Computed values

formula, space group, case, functional, remark, result
C, No. 227, "Ge at a substitutional site paired with N at a substitutional site (Ge_C–N_C), charge state 0, Cs symmetry", r²SCAN, -, mean N–C distance (defect N to 2 C neighbours) 1.426 Å; total spin magnetic moment 1 μ_B
amorphous Ga-Zn oxide (Ga:Zn = 2:1), -, "O atom (bonded to 3 Ga; 2.43 Å from the defect) at an O vacancy holding two H (charge 0; as two H on metals; the missing O was bonded to 2 Ga and 1 Zn; nearest metals Ga at 1.7 Å, Zn at 1.8 Å, Ga at 2.1 Å, Ga at 3.0 Å and Ga at 3.3 Å)", LAK on r2SCAN geometries, such values missed their lab check; a learned potential made the glass, oxygen-17 quadrupolar coupling C_Q -2.81 MHz